LDA run on V3Pd2 (I4/mmm), neutral interstitial carbon, supercell of 25 atoms finished: density of states within about 0.4 eV of the Fermi level = 0.889 states/eV per atom